DFT results

compound	symmetry	theory	volume [Å³/atom]
Sc₂Al₃InTe₈	C2/m	GGA-PBEsol	29.4